We ran DFT (LDA) on BeHg4Se5 (I-4, no. 82) and found that its computed band gap Eg is 0.00 eV.
When GaN6Sc5 (Pmmm, no. 47) is calculated with revTPSS, the computed band gap Eg is 0.27 eV.
We ran OFR2 on GeIrZn2 (P63/mmc, no. 194) and found that its computed band gap Eg is 0.00 eV.
We ran rVV10 on Hf5S3Se5Te2 (P3m1, no. 156) (+4.5% (0001) biaxial strain, out-of-plane dimension fixed) (remark: doubtful: the gap is so narrow that the bands may be crossed or inverted) and found that its computed band gap Eg is 0.07 eV.
When AuCuIn4Sc6 (I4/mmm, no. 139) ((001) plane strained biaxially by +3%) is calculated with vdW-DF3-opt2, the computed band gap Eg is 0.00 eV.
When CuSb2 (Pnnm) is calculated with MS-B86bl, the computed band gap Eg is 0.00 eV.
We ran DFT-HSE06 on Mg4S2SeTe2Zn (Cm, no. 8) and found that its computed band gap Eg is 2.83 eV.
When AlInSe3TeZn (P1, no. 1) is calculated with DFT (LDA), the computed band gap Eg is 1.10 eV.